DFT results

r2SCAN meta-GGA gives interstitial As in InAlP2 (space group P-4m2) a d_min(As–P), q = +3 of 2.41 Å, a d_min(As–P), q = +1 of 2.31 Å, a d_min(As–P), q = 0 of 2.29 Å and a d_min(As–Al), q = -1 of 2.31 Å.